DFT results

formula, system, functional, result
gaseous CF2⁻, "doublet, anion of: difluorocarbene", ωB97X-D3(BJ), C-F distance (center to ligand) 1.437 Å; F-C-F angle 100 degrees
gaseous CF, -, PBE0-D3(BJ), C-F distance (centre to ligand) 1.269 Å; intrinsic atomic orbital charge on the central C 0.14 e; Bader charge on the central C 0.68 e
gaseous CF3Cl, -, PBE0-D3(BJ), C-F distance (centre to ligand) 1.322 Å; C-Cl distance (centre to ligand) 1.755 Å; intrinsic atomic orbital charge on the central C 0.87 e; Bader charge on the central C 2.08 e
gaseous CHF3, -, PBE0-D3(BJ), C-F distance 1.33 Å; C-H distance 1.09 Å